First-principles data

rev-vdW-DF2//r2SCAN+rVV10 run on O-terminated TiN(111) with 1 ML O on the sites of the next N layer and H on 1/3 of the O atoms, TiCl4 adsorbed, 0.93 nm² cell (remark: not checked against measurements) finished: adsorption energy of the intact molecule, negative when bound = -0.73 eV
DFT-r2SCAN run on Zr5Pt3 (P63/mcm), r2SCAN structure finished: resistivity–mean free path product for transport along a, constant-λ approximation = 30.2 ×10⁻¹⁶ Ω m², ρλ along the c axis at constant λ = 10.7 ×10⁻¹⁶ Ω m², ρλ (constant λ, from direction-averaged σ) = 18.8 ×10⁻¹⁶ Ω m²
transition-state theory on rev-vdW-DF2//r2SCAN+rVV10 run on pristine Co(0001), reaction WF6 → WF5* + F*, 0.84 nm² cell, gas at 10 Pa (remark: this method missed its lab check on sticking probabilities; a higher saddle may lie on the way; the product can fall back, so it assumes a further step that takes 1 s) finished: base-10 logarithm of the per-site net rate in s⁻¹ at 150 °C, assuming no competing reactions = -7.7, base-10 logarithm of the per-site net rate in s⁻¹ at 250 °C, assuming no competing reactions = -8.7, base-10 logarithm of the per-site net rate in s⁻¹ at 350 °C, assuming no competing reactions = -9.4, base-10 logarithm of the per-site net rate in s⁻¹ at 450 °C, assuming no competing reactions = -9.8
DFT-PBEsol run on ZnInGaO4 (R3m), W on In's site, ordered model, charge +3 (remark: its small supercell probably lowers the symmetry) finished: distance between W and its 6th closest O neighbour = 2.01 angstrom, W–O stretching force constant for the 6th nearest O atom = 3.8 eV/Å²
transition-state theory on r2SCAN+rVV10 (no better than guessing on published processes) run on (100)-oriented Cu₂O carrying 5.6 OH/nm² in bridge sites (simulating copper's native oxide) relative to methyl-capped amorphous SiO₂ carrying 2.8 Si-CH₃ and 1.4 residual OH per nm² (simulating SiOCH), initial uptake of bis(ethylcyclopentadienyl)ruthenium after the inhibitor acetylacetone (enol) (100 Pa; a full layer wherever it stays), precursor at 10 Pa (remark: this method missed its lab check on sticking probabilities; first steps on ideal surfaces, not a film's selectivity; one patch of a glass that a learned potential made; the slab may have a lower form; this approach missed its lab check on selectivity; uptake on SiOCH may be too high; uptake on oxidised Cu may be too low) finished: base-10 logarithm of the oxidized-Cu-to-SiOCH uptake rate ratio at 250 °C = -12.0, base-10 logarithm of the oxidized-Cu-to-SiOCH uptake rate ratio at 350 °C = -10.2
DFT-r2SCAN run on a-InGaZnO (In:Ga:Zn = 4:1:1), 12 Ga atoms, defect-free, quenched sample 1 (remark: not checked against measurements; a learned potential made the glass) finished: standard deviation of per-atom Ga 1s binding-energy shifts in the initial-state approximation = 0.18 eV, lowest initial-state Ga 1s core-level shift (CLS) with respect to the mean binding energy = -0.24 eV, maximum initial-state Ga 1s CLS (site BE minus the atoms' mean BE) = 0.36 eV
DFT-r2SCAN run on Cu (Fm-3m), free-standing 0.76 nm thick (110) film, 6 atomic layers, with 5.5 O atoms/nm² adsorbed in an ordered layer on the top face, 300 K, current along [1-10], by projection on atomic spheres finished: ballistic conductance fraction on the O adatoms = 8.0 %, relative contribution of atomic layer 1 from the top to the ballistic conductance = 16.1 %, relative contribution of atomic layer 2 from the top to the ballistic conductance = 14.4 %, relative contribution of atomic layer 3 from the top to the ballistic conductance = 15.0 %, relative contribution of atomic layer 4 from the top to the ballistic conductance = 15.5 %, relative contribution of atomic layer 5 from the top to the ballistic conductance = 16.0 %
optB86b-vdW on r2SCAN geometries run on tetragonal Ti₂N (P4₂/mnm, No. 136), dissolved W, rich limits set by the pure elements or spontaneous vacancies, ignoring other compounds (remark: not checked against measurements) finished: activation energy for interstitial diffusion at equilibrium under Ti-rich conditions, referenced to the most stable site = 5.20 eV, activation energy for interstitial diffusion at equilibrium under N-rich conditions, referenced to the most stable site = 7.38 eV
DFT-HSE06 run on wurtzite-structure Al₀.₈₃Sc₀.₁₇N with 2.08% of its cation sites occupied by La, stress-free, one quasi-random Al39Sc8LaN48 cell (remark: this method missed its lab check) finished: theoretical energy band gap (counting any defect levels) = 4.68 eV
CCSD(T)//ωB97X-D3(BJ) run on the gas-phase dissociative electron attachment e⁻ + H2O → OH + H⁻ (remark: not checked against measurements) finished: thermochemical threshold E_th(0 K) = 4.32 eV
DFT-HSE06 run on interstitial O in amorphous In-Ga-Zn oxide (In:Ga:Zn = 1:3:2), at a site where it rests at charge 0 as a peroxide ion, with O bonded to Ga at 1.88 Å, Zn at 2.08 Å, and O bonded to Ga at 1.84 Å, Fermi level at the conduction band minimum, against ½O2 (remark: a learned potential made the glass; not checked against measurements, and a related check on crystals missed; a single hole may be bound too weakly; one site in one model) finished: formation energy of the defect in the -1 charge state = 0.20 eV
scalar-relativistic ωB97M-V run on isolated neutral Be–Ti atom pair, lowest electronic state found, relative to the separate atoms (remark: not checked against measurements) finished: two-body interaction energy at 1.3 Å separation = 5.906 eV, two-body interaction energy at 1.4 Å separation = 4.421 eV, two-body interaction energy at 1.5 Å separation = 3.397 eV, two-body interaction energy at 1.6 Å separation = 2.588 eV, two-body interaction energy at 1.8 Å separation = 1.184 eV, two-body interaction energy at 2 Å separation = 0.594 eV
PBE0-D3(BJ)//ωB97X-D3(BJ) run on the gas-phase dissociative ionization e⁻ + RuF2Cl2 → RuF2Cl⁺ + Cl + 2 e⁻ (remark: not checked against measurements; a ground state's spin is unsure) finished: thermochemical threshold E_th(0 K) = 12.38 eV
DFT-r2SCAN run on beta-brass (ZnCu), r2SCAN structure finished: ρλ at constant λ = 7.12 ×10⁻¹⁶ Ω m²
rev-vdW-DF2 run on the reaction Ta(NH)I4* + H* → Ta(NH)I3* + HI* on N-terminated ε-TaN(10-11) (remark: a much lower path may exist; a reactant or product has no intact minimum) finished: breaking Ta-I bond distance at the TS = 3.73 angstrom, d(I–H) at the transition state for the incipient bond = 1.74 angstrom, transition-state imaginary-mode wavenumber with immobile slab atoms, sign dropped = 664 cm⁻¹, net charge on the adsorbate at the saddle point (Bader partitioning) = -0.70 e, zero-point energy correction to the forward activation energy = -0.09 eV
RPBE ΔSCF on r2SCAN+rVV10 geometries run on bare Ir(111) surface, C atom (in CO; bonded to O, and to Ir of the surface; one of 2 alike) of reacted CoCp(CO)2 (split into C5H5Co (on Ir) and 2 × CO (on Ir)), coverage 0.98 per nm² (remark: its lab check passed, but had no case like this; other products may be lower) finished: binding energy E_b of the carbon 1s level with respect to the Fermi energy after calibration to one experimental line = 286.00 eV